Computed values

crystal & space group & theory & result \\
\hline
intermetallic PrAuPb & P6$_{3}$/mmc & r²SCAN & interband ε2 (0.5 eV) 28; interband ε2 (0.75 eV) 63; interband ε2 (1 eV) 42; interband ε2 (1.25 eV) 33; interband ε2 (1.5 eV) 29; interband ε2 (2 eV) 16 \\
YH2Br & P-3m1 & r2SCAN+rVV10 & mean Bader charge (Y) 1.98 e; mean Bader charge (H) -0.65 e; mean Bader charge (Br) -0.67 e \\
intermetallic MoPdPt$_{14}$ & P4/mmm & r²SCAN & interband ε2 (0.5 eV) 220; interband ε2 (0.75 eV) 114; interband ε2 (1 eV) 92; interband ε2 (1.25 eV) 61; interband ε2 (1.5 eV) 46; interband ε2 (2 eV) 25 \\
intermetallic Nb$_{2}$Rh$_{3}$In$_{2}$ & R$\bar{3}$m & r²SCAN & mean Bader charge (Nb) 1.33 e; mean Bader charge (Rh) -1.07 e; mean Bader charge (In) 0.27 e \\
Ba$_{4}$N$_{12}$Te & R$\bar{3}$ & r²SCAN & volume 19.9 Å³ per atom \\
Sc2IrPt3Sn4 & P-4m2 & r²SCAN & computed band gap with spin-orbit coupling 0.00 eV \\
GdCrF$_{6}$ (gadolinium chromium fluoride) & R$\bar{3}$ & r2SCAN+U & computed least direct gap 4.10 eV \\
Hf$_{4}$CuAlN$_{2}$ (hafnium copper aluminum nitride) & P$\bar{6}$m2 & r²SCAN & states at the Fermi level per eV per atom of its element (Hf 5d) 0.55; states at the Fermi level per eV per atom of its element (Cu 3d) 0.12; states at the Fermi level per eV per atom of its element (Al 3p) 0.11; states at the Fermi level per eV per atom of its element (N 2p) 0.083 \\
Sr3CaV4O12 & P2/m & r2SCAN+U & density 5.11 g/cm³ \\
C3H10ClNO3 & P212121 & r2SCAN+rVV10 & field gradient Vzz (N) 2.69 ×10²¹ V/m²; field gradient's asymmetry (N) 0.25; quadrupole coupling size (N) 1.33 MHz; highest NQR line (N) 1.08 MHz; field gradient Vzz (Cl) 1.57 ×10²¹ V/m²; field gradient's asymmetry (Cl) 0.81 \\
Cs$_{2}$AmO$_{2}$F$_{4}$ & C2/m & r²SCAN & sizes of spin moments (with spin-orbit coupling, Am) 2.45 μB; sizes of spin moments (with spin-orbit coupling, O) 0.15 μB; net spin moment (with spin-orbit coupling) 2.87 μB per formula unit \\
AgCu(SeO$_{4}$)$_{2}$ & P$\bar{1}$ & r2SCAN+U & site moments (Ag) 0.49 μB; site moments (Cu) -0.74 μB \\
FeRu2O6 & P42/mnm & r2SCAN+U & sunlight absorbed by an opaque piece 63 %; daylight through a 10 nm film 40 %; width of hyperbolic range 0.00 eV; mean interband ε2 from 800 to 2500 nm 8.6 \\
intermetallic Sc$_{3}$ZnGa$_{2}$ & P4/mmm & r²SCAN & volume 18.5 Å³ per atom \\
CsFe(SO$_{4}$)$_{2}$ & P$\bar{3}$ & r2SCAN+U & mean Bader charge (Cs) 0.93 e; mean Bader charge (Fe) 2.08 e; mean Bader charge (S) 4.11 e; mean Bader charge (O) -1.40 e \\
Rb$_{3}$Y$_{3}$PuO$_{8}$ (rubidium yttrium plutonium oxide) & R$\bar{3}$m & r²SCAN & hole mass (in the ab plane) 4.9 m_e \\
ScCrO2Br2 & Pmm2 & r2SCAN+U+rVV10 & electrons per atom (filled shells, Br 4p) 5.3; band centre from the valence band top (filled shells, Br 4p) -2.12 eV \\
YCdCr$_{2}$O$_{8}$ (yttrium cadmium chromium oxide) & I$\bar{4}$m2 & r2SCAN+U & computed whole band gap of the insulating spin 2.64 eV \\
C$_{11}$H$_{15}$Cl$_{6}$NO$_{3}$ & P2$_{1}$ & r2SCAN + SOC & valence spin splitting 0.00 meV; conduction spin splitting 2 meV \\
kieserite-type NiSeO$_{4}$·H$_{2}$O & - & r2SCAN+U & net magnetic moment 0.00 μB per atom \\
Pd$_{15}$Sn$_{4}$Te (palladium tin telluride) & P4/mmm & r²SCAN & mean Bader basin volume (Pd) 16.1 Å³; mean Bader basin volume (Sn) 15.6 Å³; mean Bader basin volume (Te) 19.2 Å³ \\
Ba$_{2}$AcSbO$_{6}$ & C2/m & r²SCAN & hole mass (along c) 3.2 m_e; hole mass (normal to the bc plane) 5.4 m_e; hole mass (along b) 5.5 m_e \\
cesium nickel ferrocyanide & Fm$\bar{3}$m & r2SCAN shifted to the HSE06 gap & refractive index at long wavelengths 1.75; electronic permittivity 3.06; refractive index at 589 nm 1.77; Abbe number 48; onset of direct absorption at 1 per μm 6.94 eV; computed onset above band gap 1.64 eV \\
Pb$_{2}$In$_{3}$SbS$_{8}$ & R3m & r2SCAN+rVV10 & formation energy -0.60 eV per atom \\